ωB97X-D3(BJ) gives the gas-phase ligand exchange Zr(N(CH3)2)4 + BH3 → ZrH(N(CH3)2)3 + BH2N(CH3)2 an entropy of the singlet transition state for step 2 of 2 relative to the separated reactants at 298 K and 1 bar of -165.4 J/(mol K) and a ZPE contribution to ΔH‡ referenced to infinitely separated reactants (singlet channel, step 2 of 2) of 14.6 kJ mol⁻¹.